{"compound": "tetragonal NbSr2O4", "space_group": "I4/mmm", "system": "under uniaxial strain of +2% in the [110] direction", "method": "r2SCAN+SOC", "mean atomic volume [A^3/atom]": 15}